Calculated properties

YOsB2 in Pnma
functional: PBE
formation energy from the elements: -0.57 eV atom⁻¹

orthorhombic MgReB in Fddd, orthorhombic
functional: r2SCAN
formation energy from the elements: 0.04 eV atom⁻¹

double perovskite Ca$_2$FeOsO$_6$
functional: PBE
formation energy from the elements: -1.94 eV atom⁻¹

HfNBr in P4/nmm
functional: r2SCAN+rVV10
formation energy from the elements: -1.77 eV atom⁻¹

triclinic Cu$_5$Ti$_2$I$_{13}$ in P1, triclinic
functional: r2SCAN
formation energy from the elements: -0.50 eV atom⁻¹

GdO in Fm-3m
functional: r2SCAN
formation energy from the elements: -2.96 eV atom⁻¹

cubic GdPd$_2$Pb in Fm-3m, cubic
functional: r2SCAN
formation energy from the elements: -0.70 eV atom⁻¹

TiCCl4F4 in P-1
functional: r2SCAN+D4
formation energy from the elements: -1.92 eV atom⁻¹

rhombohedral Cd$_2$ZnTe$_3$ in R3m, rhombohedral
functional: rev-vdW-DF2
formation energy from the elements: -0.38 eV atom⁻¹

tetragonal HfMnRh$_2$ in P4/mmm, tetragonal
functional: r2SCAN
formation energy from the elements: -0.79 eV atom⁻¹

KNaBe2N2 in Aea2
functional: PBE
formation energy from the elements: -0.54 eV atom⁻¹

maricite NaNiPO4 in Pnma
functional: r2SCAN
formation energy from the elements: -2.10 eV atom⁻¹

rhombohedral PbPdF$_6$ in R-3m, rhombohedral
functional: HSE06
formation energy from the elements: -1.78 eV atom⁻¹

orthorhombic Mg$_2$NiCo$_2$O$_5$ in Immm, orthorhombic
functional: r2SCAN+U
formation energy from the elements: -1.97 eV atom⁻¹

orthorhombic TlAg$_3$O$_3$ in Pbcm, orthorhombic
functional: r2SCAN
formation energy from the elements: -0.36 eV atom⁻¹

hexagonal YHg$_3$ in P6$_3$/mmc, hexagonal
functional: PBE
formation energy from the elements: -0.38 eV atom⁻¹